First-principles data

Sc-doped polar orthorhombic HfO<sub>2</sub> (Pca2₁) with Sc on 12.5% of cation sites and charge-compensating vacancies on 3.12% of O sites, (111) film with ε<sub>xx</sub> = ε<sub>yy</sub> = 0% in the film plane, one Hf<sub>28</sub>Sc<sub>4</sub>O<sub>62</sub> SQS supercell, homogeneous reversal via space group Pbcm, O atoms traversing the cation planes by PBEsol (remark: not checked against measurements) => ferroelectric switching energy barrier 156.6 meV per formula unit, energy of the switched state referenced to the as-built state, dopants staying on the same sites 6.7 meV per formula unit, half the switched polarization along c 69.7 μC/cm²
Q³ α-cristobalite SiO<sub>2</sub>(101) surface (4.9 SiOH nm⁻²), band of the O-H stretch of hydrogen-bonded OH bonded to Si (one mode per cell) at the reacting site after the step O-SiMe3* + MgCp2 → O-Mg(C5H5)* + Si(C5H5)Me3 (earlier: SiMe3(NMe2) binds at O-H and loses NMe2 as HNMe2), 1.6 nm² per periodic cell by r2SCAN+rVV10 (remark: the product may have lower forms) => average bond length for the stretching mode 0.975 Å, Cartesian interatomic force constant along the bond 44.2 eV/Å², hydrogen-bonding distance r(H···O) 2.14 Å
stepped silicon (001)-(2×1) surface, rebonded SB edge structure, all other surface sites capped by H, reaction Ge2H6(g) → Ge2H5* + H* (dissociative adsorption) at the two atoms of the upper terrace's last dimer (bare Si and bare Si), in-plane supercell area 4.73 nm² by r2SCAN+rVV10 (remark: this method missed its lab check on barriers) => transition-state energy relative to the adsorbed state 0.16 eV, energy of the transition state above the separated reactants -0.22 eV, reverse barrier height E<sub>b</sub>,rev 2.35 eV, overall activation energy, largest rise from any state to a later one 0.16 eV
aqueous cleavage of the Si-O bond of Si-OH at a corner of the cube Si8O12, whose other corners bear H (a cluster model of SiO2) by water, 3 additional explicit water molecules, pure water, associative mechanism by r2SCAN-D4/SMD//B3LYP-D4 (remark: this method missed its lab check) => Gibbs free energy of activation ΔG‡ at 25 °C for the greatest climb from the reactants or any previously reached minimum 82.6 kJ mol⁻¹, log10 of the Eyring rate constant per bond (s⁻¹) in pure water at 25 °C -1.7
AlInS<sub>3</sub> monolayer, α-In<sub>2</sub>Se<sub>3</sub> structure, sulfur-aluminum-sulfur-indium-sulfur from the bottom, relaxed from a polar start, tetrahedral metal below and octahedral metal above by r2SCAN+rVV10 (remark: not checked against measurements; another form is lower than the polar one) => vertical distance between the topmost and bottommost atoms 6.03 Å, middle anion height relative to the mean metal height, up positive 0.237 Å, OOP 2D polarization (positive when pointing up) -17.62 pC/m, electrostatic potential step ΔV (upper minus lower vacuum) -1.991 V
c-In<sub>2</sub>O<sub>3</sub>, (O<sub>i</sub>–Mo<sub>In</sub>) defect complex, C1 geometry, q = +1 by r2SCAN => O–Mo bond length at the defect 1.794 Å, net spin magnetic moment 0 Bohr magnetons
(0001)-oriented β-Si<sub>3</sub>N<sub>4</sub> with surface concentrations of 6.0 × 10¹⁴ NH<sub>2</sub>/cm² and 6.0 × 10¹⁴ NH/cm², Ru atom (in a molecule with no bond to the surface; bonded to 10 C) of intact adsorbed (2,4-dimethylpentadienyl)(ethylcyclopentadienyl)ruthenium, adsorbate coverage of 0.67 per nm² by HSE06 ΔSCF on r2SCAN+rVV10 geometries (remark: not checked against measurements; less sure for a transition metal in a compound) => core-level Ru 3d5/2 binding-energy shift (relative to Ru bonded to 10 C in gaseous Ru(EtCp)(dmpd)) -0.59 eV
bare, unpassivated (001) surface of the monoclinic polymorph of HfO<sub>2</sub>, Al atom (in C4H10AlO; bonded to O and C, and to 2 O of the surface) of reacted AlMe2(OiPr) (split into C4H10AlO (on Hf and O) and CH3 (on Hf)), adsorbate coverage of 0.95 per nm² by PBEsol ΔSCF on r2SCAN+rVV10 geometries (remark: its lab check passed, but had no case like this; the surface is metastable, as it has a lower form; its calibration, in a metal, may not carry over; other products may be lower) => Al 2p3/2 binding energy (referenced to the vacuum level of the adsorbate-free surface, calibrated to one measured line) 79.08 eV
Cd in place of Zn at the 180° domain wall on (21-30) in wurtzite ZnO, an IDB* with a kink every 2½ cells, whose step moves those kinks, charge 0, one defect per 89 Å² of wall by HSE06 on r2SCAN+rVV10 geometries (remark: not checked against measurements) => ΔE‡ of the domain-wall step through the defect, easier direction 0.437 eV, activation energy of the single wall step that crosses the defect, taken in the harder direction 0.441 eV, overall activation energy for the domain wall to cross the defect, easier direction 0.567 eV, overall barrier to wall passage through the defect, higher-barrier direction 0.576 eV, domain-wall motion barrier without the defect, for the same wall area 0.486 eV
the reaction Ru(CH2CHCHCH2)(PhEt)* → Ru(CH2CHCHCH2)* + PhEt* on Ru(0001) precovered with 7.5 CO per nm², 1.59 nm² cell, PhEt: ethylbenzene by harmonic transition-state theory on RPBE//rev-vdW-DF2 (remark: an adsorbate's ring lies on the surface, and has nearly left its metal; an adsorbed state may be short-lived; may be too fast, as any rise to the separated fragments isn't counted; the reactant is unbound in this method, so this means little) => log10 of the forward rate constant in s⁻¹ at 200 °C 7.4, log10 of the forward rate constant in s⁻¹ at 300 °C 8.5, log10 of the forward rate constant in s⁻¹ at 400 °C 9.3
gaseous RuH(Me-amd)2(SiHCl2)(CO), Me-amd: N,N'-dimethylacetamidinate by ωB97X-D3(BJ) => molecular dipole moment 9.18 D
Pd<sub>2</sub>Si (space group P-62m), structure type Fe<sub>2</sub>P, tensile axis ∥ [2-1-10], other σ<sub>ij</sub> = 0 by r2SCAN => E<sub>strain</sub> at tensile strain ε = 1% 0.4 meV/atom, E<sub>strain</sub> at tensile strain ε = 2.5% 2.5 meV/atom, E<sub>strain</sub> at tensile strain ε = 5% 8.9 meV/atom, E<sub>strain</sub> at tensile strain ε = 7.5% 18.2 meV/atom, E<sub>strain</sub> at tensile strain ε = 10% 29.4 meV/atom, E<sub>strain</sub> at tensile strain ε = 12.5% 42.5 meV/atom
homogeneous gas reaction in which HfHI<sub>3</sub> and SiH<sub>4</sub> swap ligands to yield HfH<sub>2</sub>I<sub>2</sub> and SiH<sub>3</sub>I by transition-state theory with Eckart tunneling on PBE0-D3(BJ)//ωB97X-D3(BJ) (remark: not checked against measurements) => log₁₀[k<sub>∞</sub>(100 °C)/(cm³ molec⁻¹ s⁻¹)] -25.4, log₁₀[k<sub>∞</sub>(200 °C)/(cm³ molec⁻¹ s⁻¹)] -22.2, log₁₀[k<sub>∞</sub>(300 °C)/(cm³ molec⁻¹ s⁻¹)] -20.6, log₁₀[k<sub>∞</sub>(400 °C)/(cm³ molec⁻¹ s⁻¹)] -19.6
single adatom of W on Mo(110) with one quarter of its top-layer sites taken by Pd by PBEsol (remark: not checked against measurements; the added element's arrangement is assumed) => activation energy for adatom hopping along the easiest direction 1.315 eV, adatom–substrate atom exchange barrier 0.925 eV
reaction Si2Cl6* → 2 SiCl3* on Si-terminated CoSi2(111) precovered with 2.7 (EtCp) per nm², slab cell with a surface area of 1.49 nm² by harmonic transition-state theory on RPBE//rev-vdW-DF2 (remark: only an estimate, as no saddle converged; may be too fast, as any rise to the separated fragments isn't counted; the reactant is unbound in this method, so this means little) => log10 of the forward rate constant in s⁻¹ at 200 °C -10.7, log10 of the forward rate constant in s⁻¹ at 300 °C -6.3, log10 of the forward rate constant in s⁻¹ at 400 °C -3.2
rutile GeO2 (P42/mnm) with Mo on 4.17% of the Ge sites (1.5×10²¹ cm⁻³), periodic array of neutral dopants, at the undoped r2SCAN lattice, no spin-orbit coupling by HSE06 on r2SCAN geometries (remark: not checked against measurements) => spin magnetic moment per dopant atom 2 Bohr magnetons, site-projected magnetic moment of Mo 1.68 Bohr magnetons, mag. moment on the atoms bonded to Mo 0.04 Bohr magnetons
the gas-phase protolysis RuCl2(CO)3 + HCOOH → Ru(HCOO)Cl(CO)3 + HCl by transition-state theory with Eckart tunneling on r2SCAN-D4//ωB97X-D3(BJ) (remark: the same calculation in ωB97M-V missed its lab check on rates; overstated, as the saddle lies below the reactants) => log₁₀[k<sub>∞</sub>(100 °C)/(cm³ molec⁻¹ s⁻¹)] -10.3, log₁₀[k<sub>∞</sub>(200 °C)/(cm³ molec⁻¹ s⁻¹)] -11.2, log₁₀[k<sub>∞</sub>(300 °C)/(cm³ molec⁻¹ s⁻¹)] -11.9, log₁₀[k<sub>∞</sub>(400 °C)/(cm³ molec⁻¹ s⁻¹)] -12.3
F at an interstitial site in amorphous In-Ga-Zn oxide (In:Ga:Zn = 4:1:1 at. ratio), q = -1, fluoride, d(F–In) = 2.08 Å, 2.16 Å, 2.27 Å by r2SCAN (remark: a learned potential made the glass) => maximum harmonic wavenumber ν̃_max of the defect atoms, host held fixed 496 cm^-1, QTAIM charge of that F atom -0.79 e
Pt(001)/P4mm-BaTiO<sub>3</sub>(001)/Pt(001) junction in short circuit, BaO-terminated, 17 cation planes thick, fcc Pt electrodes lattice-matched to the film, sharp monodomain model, top interface's terminal cations fully replaced by Pb, P pointing up, toward the top interface by RPBE on r2SCAN+rVV10 geometries (remark: the same calculation in HSE06 missed its lab check) => Φ<sub>n</sub> (P pointing away from the interface) 0.55 eV, electron barrier height for polarization directed toward the interface 0.46 eV, p-type Schottky barrier with polarisation pointing away from the interface 1.36 eV, hole injection barrier at the electrode to which the polarization points 1.45 eV
Hf(NEtMe)4 adsorbed on hydroxylated β-Ga2O3(010), with 5.8 terminal OH and 5.8 bridging OH per nm², coverage 0.49 per nm², reacted: HfC12H34N4 (with H2 from the surface, on O) by rev-vdW-DF2//r2SCAN+rVV10 (remark: not checked against measurements; other products may be lower) => energy change on reactive adsorption of the gas-phase molecule (negative if exothermic) -2.64 eV
cubic diamond (C), C<sub>i</sub>, charge +1, D2 but nearly D2d symmetry, local vibrational mode: the 2nd highest of 2 by r2SCAN => fractional contribution of the defect's carbon atom to the kinetic energy of the mode 0.49, fraction of the mode's kinetic energy on one C atom 1.41 Å from the defect C (larger fraction of 2 such atoms) 0.26, mode localisation by kinetic energy fraction on the more weakly participating of 2 C neighbours 1.41 Å from the defect's C 0.22, angle of the mode eigenvector to a ⟨110⟩ axis at the defect's carbon atom 6 °
α-Al<sub>2</sub>O<sub>3</sub> (space group R-3c), (Zr<sub>Al</sub>–Zr<sub>Al</sub>) defect complex, charge -1, spin 1/2, about Ci symmetry, nucleus: Al with 6 O at 1.85 to 2.00 Å, 2.91 Å from the atom with the most spin, mean of 2 alike by HSE06 (remark: the isotropic part lacks core polarization) => ²⁷Al principal hyperfine constant A<sub>ii</sub> (smallest in magnitude) 7.06 MHz, intermediate-magnitude principal value of the ²⁷Al hyperfine tensor 7.39 MHz, largest-magnitude principal value of the ²⁷Al hyperfine tensor 8.38 MHz
amorphous Ga-Zn oxide (Ga:Zn = 5:1), Zn atom (neighbours O at 1.94, 1.99, 2.01, 2.04 and 2.41 Å; nearest metal Ga at 2.77 Å; 3.93 Å from the defect) at interstitial H (charge +1; as a hydroxyl; nearest metals Ga at 2.5 Å, Ga at 2.6 Å, Ga at 2.6 Å, Ga at 2.7 Å and Ga at 3.3 Å) by LAK on r2SCAN geometries (remark: such values missed their lab check; a learned potential made the glass; includes a lasting rearrangement of the glass) => QCC C_Q for Zn-67 -14.6 MHz, quadrupolar asymmetry parameter η<sub>Q</sub> 0.87
gas-phase ligand exchange TaCp(CO)4 + AlH3 → TaH(CO)4 + AlH2Cp by ωB97M-V//ωB97X-D3(BJ) (remark: not checked against measurements) => enthalpy of the singlet transition state for step 1 of 2 relative to the separated reactants at 298 K 68.1 kJ mol⁻¹